DFT results

Calculations on SiBr2 (silicon dibromide) [Pnma] with r2SCAN+D4 yield an ω_max at Γ (LO shift excluded) of 547 cm-1, a dominant Raman peak position (150–450 cm⁻¹ window) of 197 cm-1, a Raman efficiency of the most intense line between 150 and 450 cm⁻¹ of 356.2 10⁻⁹ per cm and steradian, a total Raman efficiency S_tot in the 150–450 cm⁻¹ window without LO lines of 362.9 10⁻⁹ per cm and steradian and an area of the strongest Raman peak at 150–450 cm⁻¹ normalized to the total area above 50 cm⁻¹ (LO phonons omitted) of 27 %.
With r2SCAN+rVV10, we obtain for BrCl (bromine monochloride) [Cmcm] an ω_max at Γ (LO shift excluded) of 278 cm-1, a dominant Raman peak position (150–450 cm⁻¹ window) of 227 cm-1, a Raman efficiency of the most intense line between 150 and 450 cm⁻¹ of 2774.5 10⁻⁹ per cm and steradian, a total Raman efficiency S_tot in the 150–450 cm⁻¹ window without LO lines of 3806.9 10⁻⁹ per cm and steradian and a fraction of the full spectrum's integrated Raman intensity due to the strongest line from 150 to 450 cm⁻¹ of 57 %.